| crystal | system | functional | mean bond length ⟨d(Si–Cl)⟩ [Å] | mean bond length ⟨d(Si–N)⟩ [Å] | mean bond length ⟨d(Si–C)⟩ [Å] | min. intermol. Cl-H dist. [Å] | min. intermol. Si-H dist. [Å] | smallest intermolecular H–H separation [Å] |
|---|---|---|---|---|---|---|---|---|
| solid C8H22Cl2N2Si3 (SMILES C[Si](C)(C)N1CCN([Si](C)(C)C)[Si]1(Cl)Cl) | molecular crystal, space group Pbcn, 4 formula units per primitive cell | rev-vdW-DF2 | 2.082 | 1.730 | 1.877 | 2.88 | 3.26 | 2.28 |